DFT results

Compound & Space group & System & Theory & Remark & Work function Φ [eV] \\
\hline
orthorhombic dihafnium nitride & Pnnm, no. 58 & (010) facet, 10.9 Å thick film & r²SCAN+D3(BJ)+SOC & - & 3.70 \\
monoclinic PdNiSn & P2₁/m, no. 11 & (010) facet, 9.4 Å thick film & SG4 & - & 4.45 \\
HfTiNi2 & P21/m & (100) surface, 14.2 Å film & DFT (PBEsol) & - & 3.97 \\
IrPdGe2 & Pmn21 & (100) surface, 3.6 Å film & hybrid DFT (HSE06) & - & 4.75 \\
orthorhombic Ag₃SF₂ & Immm, no. 71 & (010) facet, 9.8 Å thick film & r²SCAN+SOC & - & 5.30 \\
WMo2S3Te3 & Cm & sheet, 2 layers & r²SCAN+rVV10 & doubtful & 5.97 \\
trigonal RhAuSn₂ & P-3m1, no. 164 & (11-20) facet, 10.4 Å thick film & r²SCAN+rVV10 & - & 4.64 \\
tetragonal WRu₃ & I4/mmm, no. 139 & (100) facet, 9.5 Å thick film & hybrid DFT (HSE06) & - & 4.69 \\
hexagonal Y₃ZnGa₃Ge₂ & P-62m, no. 189 & (10-10) facet, 18.3 Å thick film & hybrid DFT (HSE06) & - & 2.99 \\
Sc5Bi4Te & I4/m & (100) surface, 9.3 Å film & DFT (PBEsol) & - & 3.96 \\
ScAgGe & P-6m2 & (11-20) surface, 10.8 Å film & r²SCAN+SOC & - & 4.26 \\
rhombohedral LaAu₄AgGa₂ & R-3m, no. 166 & (11-20) facet, 11.1 Å thick film & hybrid DFT (HSE06) & - & 4.00 \\
orthorhombic TaNb₂Si₆ & C222, no. 21 & (001) facet, 19.7 Å thick film & MS-B86bl & - & 3.96 \\
trigonal LaGa₂Ge₂ & P-3m1, no. 164 & (11-20) facet, 6.6 Å thick film & DFT (r2SCAN) & - & 3.66 \\
cubic YPdAuIn & F-43m, no. 216 & (110) facet, 9.6 Å thick film & rev-vdW-DF2 & - & 3.86 \\
monoclinic Hf₂Zr₂S₅Te₃ & Pm, no. 6 & isolated sheet, 2-layer slab & r²SCAN+D3(BJ) & doubtful & 5.11 \\
tetragonal Ba₂CoN₂ & I4/mmm, no. 139 & (001) facet, 19.0 Å thick film & DFT-LDA & - & 1.65 \\
SrPd2Al & P63/mmc & (10-10) surface, 3.8 Å film & DFT (r2SCAN) & - & 2.95 \\
tetragonal Hf₂Zr₂TiN₅ & I4mm, no. 107 & (110) facet, 4.5 Å thick film & hybrid DFT (HSE06) & - & 2.59 \\
rhombohedral YTaN₂ & R-3m, no. 166 & (10-10) facet, 5.6 Å thick film & DFT (PBEsol) & - & 3.73 \\
monoclinic Y₂RhSi₂ & C2/m, no. 12 & (010) facet, 8.3 Å thick film & EV93 & - & 3.37 \\
tetragonal V₈Mo & I4/mmm, no. 139 & (100) facet, 8.9 Å thick film & r²SCAN+SOC & - & 3.74 \\
orthorhombic AgCu₅ & Amm2, no. 38 & (010) facet, 7.9 Å thick film & HISS & - & 4.26 \\
V4Mo5 & I4/mmm & (110) surface, 6.5 Å film & hybrid DFT (HSE06) & - & 4.79 \\
tetragonal V₇Rh & I4/mmm, no. 139 & (100) facet, 4.2 Å thick film & DFT (PBEsol) & - & 4.66 \\
trigonal Sc₂ZrN₃ & P-3m1, no. 164 & (10-10) facet, 5.5 Å thick film & r²SCAN+SOC & - & 3.73 \\
Au3CuIn & P21/c & (001) surface, 4.2 Å film & r²SCAN+SOC & - & 4.74 \\
SrMg2Zn2In2 & R-3m & (11-20) surface, 6.9 Å film & r²SCAN+D3(BJ)+SOC & - & 3.79 \\
SiP2 & - & Se substituting for P (site 2 of 4) in a sheet, 1 in 32 & N12 & doubtful & 3.98 \\
CoFe & Pm-3m & (110) surface, 9.9 Å film & DFT (PBEsol) & - & 4.97 \\
monoclinic Ca₄IrPt & C2/c, no. 15 & (001) facet, 5.2 Å thick film & DFT-LDA & - & 1.44 \\
hexagonal WRu₅ & P-62m, no. 189 & (10-10) facet, 4.1 Å thick film & DFT (PBEsol) & - & 4.63 \\